First-principles data

Task: estimate the HISS result for PbBa<sub>2</sub>S<sub>3</sub> (No. 164).
Answer: calculated direct band gap 3.082 eV

Q: What does mBEEF give for Co4P4SeS3 (R3) (+1.2% biaxial strain in the (10-10) plane)?
A: The calculated direct band gap is 1.708 eV.

Q: What does CAM-B3LYP give for BiAgF<sub>4</sub> (No. 141) (+2.4% equibiaxial strain in (001), other strain components zero)?
A: The calculated direct band gap is 8.212 eV, the strain energy per atom is 8.701 meV/atom and the direction-averaged in-plane stress σ<sub>ip</sub> (positive for tension) is 3.562 GPa.

Q: What does N12-SX give for SnZnF<sub>6</sub> (No. 148)?
A: The calculated direct band gap is 6.041 eV.

In experiments on unstrained TiS3 (P21/m), the band gap is 1.3 eV.
Task: estimate the HSE06+D3(BJ) result for TiS<sub>3</sub> (No. 63) ((010) biaxial strain, ε = +0.75%).
Answer: calculated direct band gap 0.962 eV, strain energy per atom 0.760 meV/atom and direction-averaged in-plane stress σ<sub>ip</sub> (positive for tension) 1.331 GPa

Q: What does HSE06 hybrid DFT give for WN<sub>2</sub> (No. 227) ((001) biaxial strain, ε = +2.4%)?
A: The calculated direct band gap is 1.211 eV.

Task: estimate the GW (G0W0 from PBEsol) result for tetragonal perovskite TiPbO<sub>3</sub> (uniaxial strain ε = -2% along [100]).
Answer: calculated direct band gap 3.736 eV

Q: What does MS0 give for HfSrF<sub>6</sub> (No. 225) (Fm-3m starting geometry)?
A: The calculated direct band gap is 7.845 eV.

Task: estimate the DD-r²SCANH+SOC result for ZnIn4P4Se (R3m).
Answer: calculated direct band gap 1.448 eV

Task: estimate the r²SCAN-L result for GeS<sub>2</sub> (No. 14).
Answer: calculated direct band gap 2.705 eV

Task: estimate the DFT-LDA result for K3SeH (Pm-3m).
Answer: calculated direct band gap 3.077 eV

Task: estimate the vdW-DF-cx result for HgGaCl (P3m1).
Answer: calculated direct band gap 1.552 eV

Task: estimate the GW (G0W0 from PBE) result for GaAl6P7 (R3m).
Answer: calculated direct band gap 3.052 eV

Task: estimate the DD-r²SCANH result for KClF<sub>2</sub> (No. 194).
Answer: calculated direct band gap 8.750 eV

As measured, unstrained NbLiO3 (R3c) has a smallest direct gap of 4.3 eV (single crystal, 298 K, direct transition).
Q: What does r2SCAN meta-GGA give for ilmenite-type NbLiO<sub>3</sub> (strained +1.5% in shear between [1-100] and [11-20])?
A: The calculated direct band gap is 4.378 eV.

Task: estimate the HSE06 hybrid DFT result for AlIn<sub>2</sub>ScN<sub>4</sub> (No. 65) (under an applied pressure of 1.5 GPa).
Answer: calculated direct band gap 2.285 eV